First-principles data

Compound & System & Theory & Remark & Result \\
\hline
a free-standing (100) film of 6 cation layers cut from polar orthorhombic (Pca21) HfO2 & polar axis c, with 1 NH3 taken up on each face per 25 Å² cell & LDA on r2SCAN+rVV10 geometries & not checked against measurements; sensitive to the arrangement of H & magnitude of the difference between its faces' vacuum levels 1.15 eV \\
a free-standing (111) film of 2 cation layers cut from monoclinic (P21/c) Hf0.5Zr0.5O2 & Hf and Zr in alternate planes, with 4 H2O taken up on each face per 49 Å² cell & HSE06 on r2SCAN+rVV10 geometries & not checked against measurements; sensitive to the arrangement of H & magnitude of the difference between its faces' vacuum levels 0.16 eV; change in ionisation energy from the bare film (from the bulk band edge, mean of both faces) -0.82 eV \\
a free-standing (110) film of 8 cation layers cut from polar orthorhombic (Pca21) ZrO2 & polar axis c, with 2 H2O taken up on each face per 37 Å² cell & LDA on r2SCAN+rVV10 geometries & not checked against measurements; sensitive to the arrangement of H & magnitude of the difference between its faces' vacuum levels 0.01 eV \\
freestanding anatase (I41/amd) TiO₂ (112) slab with 6 cation layers & with 1 adsorbed HF per face in a 29 Å² surface unit cell & r2SCAN+rVV10 & not checked against measurements; sensitive to the arrangement of H & magnitude of the difference between its faces' vacuum levels 0.01 eV; change in ionisation energy from the bare film (from the bulk band edge, mean of both faces) 0.11 eV \\